An I atom (bonded to 4 F, and to Cu of the surface) of intact adsorbed IF5 on clean (111) surface of copper (adsorbate coverage of 1.14 per nm²) was studied in r2SCAN+rVV10 (remark: partly dissociated, with a bond stretched by over 18%), where its shortest I–F bond length equals 2.01 angstrom, its longest I–F bond length equals 2.14 angstrom, its adsorbate–surface I–Cu bond length equals 2.46 angstrom and its z coordinate relative to the highest non-hydrogen atom of the slab without adsorbate equals 2.3 angstrom.